Computed values

bare GaAs (110) substrate, O atom (bonded to H and C, and to Ga of the surface) of intact adsorbed iPrOH, θ = 0.74 nm⁻²; r2SCAN on r2SCAN+rVV10 geometries; net Bader charge of the oxygen atom in the ground state -1.22 e; Bader charge of O with the core hole (hole charge included) -0.78 e; adsorbate Bader electron gain in the core-hole state (overstates charge transfer) 0.25
gaseous B(SMe)3, name: tris(methanethiolato)borane; G0W0@ωB97X-D3(BJ)//ωB97X-D3(BJ); ionisation energy of occupied level 7, counted from the highest, degenerate levels grouped 14.9 eV; ionisation energy of occupied level 8, counted from the highest, degenerate levels grouped 15.3 eV; ionisation energy of occupied level 9, counted from the highest, degenerate levels grouped 15.8 eV